First-principles data

RhIr₅Ga₆ in Cmmm was studied in DFT (r2SCAN), where its ε_2 at 0.5 eV excluding the intraband (Drude) term equals 24, its ε_2 at 0.75 eV excluding the intraband (Drude) term equals 25, its ε_2 at 1 eV excluding the intraband (Drude) term equals 27, its ε_2 at 1.25 eV excluding the intraband (Drude) term equals 21, its ε_2 at 1.5 eV excluding the intraband (Drude) term equals 20 and its ε_2 at 2 eV excluding the intraband (Drude) term equals 16.
ZrTa2Mn3 in P4/mmm was studied in DFT (r2SCAN), where its ε_2 at 0.5 eV excluding the intraband (Drude) term equals 42, its ε_2 at 0.75 eV excluding the intraband (Drude) term equals 21, its ε_2 at 1 eV excluding the intraband (Drude) term equals 13, its ε_2 at 1.25 eV excluding the intraband (Drude) term equals 14, its ε_2 at 1.5 eV excluding the intraband (Drude) term equals 20 and its ε_2 at 2 eV excluding the intraband (Drude) term equals 31.
Within r2SCAN+rVV10, C₆H₁₅N₃O₇ in C2/c is found to have a CBM effective mass of 39.00 mₑ.
Within r2SCAN+rVV10, Rb2Mg2BiAs in P4mm is found to have a mean atomic volume of 31.6 Å3/atom.
Fe₂(HPO₃)₃ in P6₃/m was studied in r2SCAN+U, where its mean Fe spin moment together with the spin it induces in its surroundings equals 5 μ_B.
ZrMo₂Fe₉ in R3̄m was studied in DFT (r2SCAN), where its magnetisation μ_0M equals 1.52 T and its electron spin polarisation at ε_F equals 21 %.
Measurements on CdTe (F-43m) find a refractive index of 2.7 (mid-IR optics) and an electronic permittivity of 7.1 (zincblende, 300 K). zinc-blende CdTe in F-43m was studied in r2SCAN shifted to the HSE06 gap + spin-orbit coupling, where its refractive index n (λ → ∞) equals 2.69, its optical dielectric constant equals 7.23, its index of refraction n for 589 nm light equals 3.05, its energy at which direct absorption first reaches 1 per micrometre equals 1.43 eV, its computed blueshift of the absorption onset from the bandgap equals 0.12 eV and its energy at which direct absorption first reaches 10 per micrometre equals 2.54 eV.
Within DFT (r2SCAN), Y2Ni2Al3 in C2/m is found to have an electric field gradient V_zz at Y of -7.58 ×10²¹ V/m², a η of the EFG at Y of 0.69, an electric field gradient V_zz at Ni of 1.95 ×10²¹ V/m², a η of the EFG at Ni of 0.16, a Ni quadrupolar coupling constant C_Q (absolute value) of 7.62 MHz and a highest NQR transition frequency for Ni of 3.83 MHz.